Calculated properties

dimolybdenum carbide (space group Pbcn) (ζ-Fe<sub>2</sub>N structure, a < c < b, shear along [001] on (010), remaining stresses relaxed to zero) was studied in DFT (r2SCAN), where its separation of the molybdenum–carbon neighbours most extended by the load when sheared to 17.5% strain equals 2.252 Å.